Y$_2$TaNbO$_8$ (yttrium tantalum niobium oxide) (Cm, no. 8), substitutional Mo impurity at the Ta site, 1 in 4 / vdW-DF-C09 / net μ$_{spin}$ per cell: 1 μB / largest local spin magnetic moment μ$_{spin}$: 0.679 μB
chalcopyrite copper aluminum ditelluride, substitutional Ga impurity at the Cu site, 1 in 10 / HSE06 hybrid DFT / substitution energy: 1.61 eV
B$_3$PAsSb (Cm, no. 8), neutral P-on-As antisite, 36-atom cell, from the pure elements / PET-OMat-S (machine-learned potential) / E$_f$: -0.68 eV
Ba3Bi4O12 (Im-3) / optPBE-vdW / DOS within ~0.4 eV of E$_F$: 0.086 states/eV per atom
InGa3Al2N6 (C2) / r2SCAN meta-GGA / volume: 11.7 Å³/atom
La$_2$ZnPtO$_6$ (lanthanum zinc platinum oxide) (R$\bar{3}$, no. 148) / SevenNet-0 (machine-learned potential) (remark: without LO-TO splitting) / highest optical phonon frequency at Γ: 621 cm^-1
CrWB$_2$ (chromium tungsten boride) (I4$_1$md, no. 109) / PBEsol+DMFT / computed band gap E$_g$: 0.00 eV
MgYCuP2 (P3m1) / r2SCAN meta-GGA / ΔH$_f$: -1.07 eV atom⁻¹
chalcopyrite CuBSe$_2$ / DD-PBE0 / computed largest energy gap near the Fermi level: 2.175 eV / computed energy separation between the highest filled and lowest empty states: 2.175 eV
intermetallic PtCu$_3$ (I4/mmm, no. 139) / DFT (PBEsol) / volume: 12.3 Å³/atom
WMo3Se7Te (P3m1), Bi substituting for W, 1 in 4 / DFT-LDA (remark: doubtful: the moment doesn't fit the electron count, so bands are partly filled on this k-mesh) / computed energy separation between the highest filled and lowest empty states: 0.000 eV
SiBiTe$_3$ (P$\bar{3}$1m, no. 162), freestanding sheet, 1 layer / r2SCAN+D3(BJ) / IP: 5.50 eV